With r2SCAN, we obtain for Hf2Zr2O [P-3m1] a compression modulus of 133 GPa.
Calculations on Sr₂(CN₂)Cl₂ [C2/m] with r2SCAN yield a compression modulus of 46 GPa.
With r2SCAN+rVV10, we obtain for Y₄As₃S [I4/mmm] a compression modulus of 88 GPa.
Calculations on TlSbP₂S₆ [P2₁] with r2SCAN+rVV10 yield a compression modulus of 22 GPa.
Calculations on TiNb₃C₄ [Cmmm] with r2SCAN yield a compression modulus of 301 GPa.
Calculations on ErBiCl₆ [Amm2] with r2SCAN+rVV10 yield a compression modulus of 31 GPa.
Calculations on Hf₃Ta₂B₆ [Cmmm] with r2SCAN yield a compression modulus of 250 GPa.
With r2SCAN+rVV10, we obtain for LiZr3Te6 [P-31m] a compression modulus of 33 GPa.
With r2SCAN, we obtain for Ba₄Lu₆O₁₃ [Iba2] a compression modulus of 107 GPa.
Calculations on Sb₄Te₃ [R3̄m] with LDA yield a compression modulus of 46 GPa.
With r2SCAN, we obtain for Zr₈C₃N₄ [R3̄m] a compression modulus of 226 GPa.
With r2SCAN+rVV10, we obtain for Ag₂CdSiTe₃S [Cm] a compression modulus of 47 GPa.
Calculations on Sr₅Ni₂Sb [I4/mcm] with r2SCAN yield a compression modulus of 30 GPa.
With r2SCAN+U, we obtain for cubic double perovskite Ba₂ZnWO₆ a compression modulus of 142 GPa.
With r2SCAN, we obtain for Mn₆Si₂B [P6̄2m] a compression modulus of 133 GPa.
Calculations on KBaBi₂O₆ [I4̄2m] with r2SCAN yield a compression modulus of 121 GPa.
Calculations on ordered Mg₀.₄Cd₀.₂Zn₀.₄Se [Imm2] with r2SCAN yield a compression modulus of 55 GPa.
Calculations on Cu3NbTe2S2 [Cmm2] with r2SCAN+rVV10 yield a compression modulus of 43 GPa.
With r2SCAN+rVV10, we obtain for MgAl₂Te₂S₂ [R3̄m] a compression modulus of 32 GPa.
With r2SCAN+U, we obtain for Ba₂V₂O₇ [P1̄] a compression modulus of 47 GPa.
Calculations on SrRh₆As₄ [P6̄m2] with r2SCAN yield a compression modulus of 179 GPa.
With PBEsol, we obtain for MgFeC2 [Amm2] a compression modulus of 143 GPa.
Calculations on MnIn₂F₆ [P1̄] with r2SCAN+rVV10 yield a compression modulus of 65 GPa.
Calculations on Sc₃S₂ [R3̄m] with r2SCAN yield a compression modulus of 88 GPa.